Simulation summary

amorphous Ge–Zr–La–O (18 at.% Ge, 8.7 at.% Zr, 8 at.% La and 65.3 at.% O) / r2SCAN (remark: a learned potential made the glass) / DC dielectric constant: 14.795
amorphous ZrCuP (atomic ratio Zr:Cu:P = 68:14:18) / r2SCAN (remark: a learned potential made the glass) / electrical resistivity at 300 K from the Kubo-Greenwood formula: 179 μΩ cm
amorphous Ta–Si–Ti–Hf–O (17.6 at.% Ta, 5.8 at.% Si, 4.9 at.% Ti, 2.1 at.% Hf and 69.6 at.% O) / r2SCAN+rVV10 (remark: a learned potential made the glass) / high-frequency dielectric constant: 3.97 / relative permittivity εr (static): 16.0
amorphous Si–Ti–Ca–B–O (19.9 at.% Si, 7.4 at.% Ti, 4.6 at.% Ca, 3.5 at.% B and 64.5 at.% O) / r2SCAN+rVV10 (remark: a learned potential made the glass; this method failed its lab check; its conductivities tend to be low) / thermal conductivity at 600 K from Allen-Feldman theory: 0.951 W/(m K)